Calculated properties

crystal & space group & system & method & result \\
\hline
Zn4Mg6Sr & P-6m2, No. 187 & neutral Mg self-interstitial, cell size N_atoms = 33 & TM & D(E) averaged from about 0.4 eV below to about 0.4 eV above E_F 0.368 states/eV per atom \\
Y3Rh2AuZn3 & P31m & neutral Zn vacancy, 27-atom cell & DFT (PBEsol) & D(E) averaged from about 0.4 eV below to about 0.4 eV above E_F 0.578 states/eV per atom \\
Fe2LaCaO6 & Pmn21, No. 31 & substitutional Y on the La site, 1/4 substitution & DFT (PBEsol) & D(E) averaged from about 0.4 eV below to about 0.4 eV above E_F 0.453 states/eV per atom; spin polarization near the Fermi level -56.99 %; net spin magnetic moment per cell 26.09 μB; max. atomic spin moment m_s 2.692 μB \\
A15 Nb3Si & Pm-3n, No. 223 & - & hybrid DFT (HSE06) & D(E) averaged from about 0.4 eV below to about 0.4 eV above E_F 0.911 states/eV per atom \\
ordered GaAs0.375Sb0.625 & Pm, No. 6 & neutral vacancy on the Ga sublattice (site 5 of 8), cell size N_atoms = 32 & DFT (r2SCAN) & D(E) averaged from about 0.4 eV below to about 0.4 eV above E_F 0.227 states/eV per atom \\
ScGe3 & Cmcm & - & hybrid DFT (HSE06) & D(E) averaged from about 0.4 eV below to about 0.4 eV above E_F 0.287 states/eV per atom \\
CoRh5Mo2 & Amm2, No. 38 & neutral vacancy on the Mo sublattice (site 2 of 2), cell size N_atoms = 32 & optPBE-vdW & D(E) averaged from about 0.4 eV below to about 0.4 eV above E_F 0.955 states/eV per atom; spin polarization near the Fermi level -1.55 %; net spin magnetic moment per cell 1.636 μB; max. atomic spin moment m_s 0.605 μB \\
Ta2Mo6Se15Cl & Cm & - & rVV10 & D(E) averaged from about 0.4 eV below to about 0.4 eV above E_F 0.436 states/eV per atom \\
1T-TiS2 & P-3m1 & Ca substituting for Ti, 1 in 9 & rVV10 & D(E) averaged from about 0.4 eV below to about 0.4 eV above E_F 0.307 states/eV per atom \\
ordered Hf0.5Zr0.25Ti0.25Te2 & - & isolated sheet & DFT (r2SCAN) & D(E) averaged from about 0.4 eV below to about 0.4 eV above E_F 0.318 states/eV per atom \\
InTi2N & P63/mmc, No. 194 & - & PBEsol+U+SOC & D(E) averaged from about 0.4 eV below to about 0.4 eV above E_F 0.524 states/eV per atom \\
TaSi2 & P3212, No. 153 & substitutional Ir on the Si site, 1/18 substitution & r2SCAN+SOC & D(E) averaged from about 0.4 eV below to about 0.4 eV above E_F 0.328 states/eV per atom \\
Cu5La & F-43m, No. 216 & neutral interstitial H, cell size N_atoms = 24 & r2SCAN+SOC & D(E) averaged from about 0.4 eV below to about 0.4 eV above E_F 0.411 states/eV per atom \\
PdAu2Zn5 & C2/m & Ni substituting for Pd, 1 in 4 & DFT (r2SCAN) & D(E) averaged from about 0.4 eV below to about 0.4 eV above E_F 0.231 states/eV per atom \\
AlZn7Ca2 & P-4m2, No. 115 & - & r2SCAN-L & D(E) averaged from about 0.4 eV below to about 0.4 eV above E_F 0.472 states/eV per atom \\
ScHf3Al8 & P3m1 & Si substituting for Al (site 3 of 4), 1 in 24 & DFT (LDA) & D(E) averaged from about 0.4 eV below to about 0.4 eV above E_F 0.403 states/eV per atom \\